DFT results

r²SCAN+rVV10 predicts that Br2Cl6Na [No. 15] has a number of 4p electrons per bromine atom in filled states of 4.7, a normalized first moment of the occupied Br 4p projected density of states about the VBM of -2.48 eV, a number of 3p electrons per chlorine atom in filled states of 5.2 and a normalized first moment of the occupied Cl 3p projected density of states about the VBM of -2.27 eV.

r²SCAN+rVV10 gives Ag2CeLaSb4 [No. 99] a number of 5d electrons per lanthanum atom in filled states of 2.2, a mean energy of the filled lanthanum 5d states measured from the Fermi level of -2.49 eV, a number of 4f electrons per lanthanum atom in filled states of 0.2, a mean energy of the filled lanthanum 4f states measured from the Fermi level of -1.36 eV, a number of 5d electrons per cerium atom in filled states of 2.3 and a mean energy of the filled cerium 5d states measured from the Fermi level of -2.57 eV.

r²SCAN+rVV10 gives Ce3K3S8Ti [No. 166] a number of 4f electrons per cerium atom in filled states of 1.2 and a mean energy of the filled cerium 4f states measured from the Fermi level of -0.38 eV.

DFT (r2SCAN) gives Co3CrS4 [No. 8] a number of 3d electrons per cobalt atom in filled states of 7.6, a normalized first moment of the occupied Co 3d projected density of states about the VBM of -2.52 eV, a number of 3d electrons per chromium atom in filled states of 5.2, a normalized first moment of the occupied Cr 3d projected density of states about the VBM of -2.77 eV, a number of 3p electrons per sulfur atom in filled states of 4.6 and a normalized first moment of the occupied S 3p projected density of states about the VBM of -4.43 eV.

DFT (r2SCAN) predicts that Ni2Pd3Zn [No. 65] has a number of 3d electrons per nickel atom in filled states of 8.7, a mean energy of the filled nickel 3d states measured from the Fermi level of -1.96 eV, a number of 4d electrons per palladium atom in filled states of 9.5, a mean energy of the filled palladium 4d states measured from the Fermi level of -3.18 eV, a number of 3d electrons per zinc atom in filled states of 10 and a mean energy of the filled zinc 3d states measured from the Fermi level of -7.30 eV.

DFT (r2SCAN) gives As2CrF [No. 2] a number of 2p electrons per fluorine atom in filled states of 5.6 and a mean energy of the filled fluorine 2p states measured from the Fermi level of -6.75 eV.

DFT (r2SCAN) gives PaS6U2 [No. 71] a number of 6d electrons per protactinium atom in filled states of 2.5, a number of 5f electrons per protactinium atom in filled states of 1.7, a mean energy of the filled protactinium 5f states measured from the Fermi level of -2.51 eV, a number of 6d electrons per uranium atom in filled states of 2.1, a number of 5f electrons per uranium atom in filled states of 3.0 and a mean energy of the filled uranium 5f states measured from the Fermi level of -0.76 eV.

r²SCAN+rVV10 gives F7N2Pu2 [No. 65] a number of 6d electrons per plutonium atom in filled states of 1.0, a normalized first moment of the occupied Pu 6d projected density of states about the VBM of -6.15 eV, a number of 5f electrons per plutonium atom in filled states of 4.9, a normalized first moment of the occupied Pu 5f projected density of states about the VBM of -1.68 eV, a number of 2p electrons per nitrogen atom in filled states of 3.0 and a normalized first moment of the occupied N 2p projected density of states about the VBM of -6.54 eV.

DFT (r2SCAN) gives CoCr [No. 221] a number of 3d electrons per chromium atom in filled states of 5.2, a mean energy of the filled chromium 3d states measured from the Fermi level of -2.05 eV, a number of 3d electrons per cobalt atom in filled states of 7.7 and a mean energy of the filled cobalt 3d states measured from the Fermi level of -2.32 eV.

r²SCAN+rVV10 gives PuS3 [P21/m] a number of 6d electrons per plutonium atom in filled states of 2.4, a number of 5f electrons per plutonium atom in filled states of 5.1, a normalized first moment of the occupied Pu 5f projected density of states about the VBM of -1.63 eV, a number of 3p electrons per sulfur atom in filled states of 4.2 and a normalized first moment of the occupied S 3p projected density of states about the VBM of -3.02 eV.

DFT (r2SCAN) gives Na2Ca3BiO6 [C2/m] a number of 6s electrons per bismuth atom in filled states of 1.5, a normalized first moment of the occupied Bi 6s projected density of states about the VBM of -9.10 eV, a number of 6p electrons per bismuth atom in filled states of 1.4, a normalized first moment of the occupied Bi 6p projected density of states about the VBM of -4.11 eV, a number of 2p electrons per oxygen atom in filled states of 5.2 and a normalized first moment of the occupied O 2p projected density of states about the VBM of -2.34 eV.

r²SCAN+rVV10 gives CeCsSeTe [No. 164] a number of 5p electrons per cesium atom in filled states of 6.0, a normalized first moment of the occupied Cs 5p projected density of states about the VBM of -9.35 eV, a number of 5d electrons per cerium atom in filled states of 1.7, a number of 4f electrons per cerium atom in filled states of 1.2, a normalized first moment of the occupied Ce 4f projected density of states about the VBM of -0.28 eV and a number of 5s electrons per tellurium atom in filled states of 1.7.

DFT (r2SCAN) gives Sr4BiO6 [R-3c] a number of 6s electrons per bismuth atom in filled states of 1.4, a normalized first moment of the occupied Bi 6s projected density of states about the VBM of -9.47 eV, a number of 6p electrons per bismuth atom in filled states of 1.3, a normalized first moment of the occupied Bi 6p projected density of states about the VBM of -4.81 eV, a number of 2p electrons per oxygen atom in filled states of 5.2 and a normalized first moment of the occupied O 2p projected density of states about the VBM of -2.96 eV.

r²SCAN+rVV10 predicts that MgNa2PaTe4 [No. 10] has a number of 6d electrons per protactinium atom in filled states of 2.5, a number of 5f electrons per protactinium atom in filled states of 1.9, a normalized first moment of the occupied Pa 5f projected density of states about the VBM of -0.72 eV, a number of 5s electrons per tellurium atom in filled states of 1.7, a normalized first moment of the occupied Te 5s projected density of states about the VBM of -10.83 eV and a number of 5p electrons per tellurium atom in filled states of 4.8.

DFT (r2SCAN) predicts that IrMn3Nb2 [No. 5] has a number of 4d electrons per niobium atom in filled states of 4.3, a mean energy of the filled niobium 4d states measured from the Fermi level of -2.06 eV, a number of 3d electrons per manganese atom in filled states of 5.6, a mean energy of the filled manganese 3d states measured from the Fermi level of -2.84 eV, a number of 5d electrons per iridium atom in filled states of 7.9 and a mean energy of the filled iridium 5d states measured from the Fermi level of -3.68 eV.

r²SCAN+rVV10 gives Ba6N2P [No. 12] a number of 5p electrons per barium atom in filled states of 6.0, a normalized first moment of the occupied Ba 5p projected density of states about the VBM of -13.93 eV, a number of 3p electrons per phosphorus atom in filled states of 4.8, a normalized first moment of the occupied P 3p projected density of states about the VBM of -1.89 eV, a number of 2p electrons per nitrogen atom in filled states of 4.7 and a normalized first moment of the occupied N 2p projected density of states about the VBM of -1.82 eV.